Computed values

TaW$_{2}$Mo$_{8}$ (C2/m, monoclinic); LDA; density of electronic states g(E) within roughly 0.4 eV on either side of the Fermi level 0.568 states/eV per atom
Hg$_{2}$Zn$_{8}$S$_{2}$Te$_{7}$Se (C2, monoclinic); Stillinger-Weber (force field); bulk modulus B$_{0}$ 62 GPa
InBr$_{2}$ (001) (Pnna, orthorhombic), 5.2-Å-thick slab; r2SCAN; EA 3.5 eV
Hf2TiPd4As4 (P1); HSE12s; calculated gap between the highest occupied and lowest unoccupied levels 0.000 eV